First-principles data

Mo2IrB2 (molybdenum iridium boride) [Pnnm], nonmagnetic calculation / r2SCAN meta-GGA / crystallographic density D_x 12.04 g/cm^3 / cohesion energy 6.58 eV per atom / DOS at E_F 0.47 per eV per atom